Compound	Symmetry	Method	Real dielectric function ε_1(633 nm)	Optical dielectric constant (imaginary part, 633 nm)
monoclinic AgCuSe4	P2/c	DFT-r2SCAN	6.8	8.1
LaIr3Ga2	P6/mmm	DFT-r2SCAN	-5.0	15
orthorhombic Sr2Pd4Ga3	Cmce	DFT-r2SCAN	-6.3	14
tetragonal Li2RhH4	I4/mmm	DFT-r2SCAN	1.2	9.6
orthorhombic Ba4PdCu3	Pmm2	DFT-r2SCAN	-3.9	11
Y2CuZn4Al3	P-4m2	DFT-r2SCAN	-0.10	16
TmMnGe	Pnma	DFT-r2SCAN	5.2	17
orthorhombic La2Pt5Cu5	Pmmm	DFT-r2SCAN	-4.5	26
orthorhombic Zr5Si2Se2	Cmce	DFT-r2SCAN	-0.19	17
ScPdAs	Pnma	DFT-r2SCAN	12	24
orthorhombic LaYGaAl	Amm2	DFT-r2SCAN	2.4	16
hexagonal Ti3C2S	P6_3/mmc	DFT-r2SCAN	1.1	15